Calculated properties

DD-RSH-CAM run on luzonite Ga3AlAs4 in P-43m, Gd on Ga's site, an ordered alloy finished: closest gadolinium–arsenic distance, charge state 0 = 2.75 Å, distance of the Gd atom from the lattice site, charge 0 = 0.07 Å